Computed values

Within hybrid DFT (HSE06), Be6CuMn2 in P-3m1 is found to have a theoretical band gap of 0.00 eV.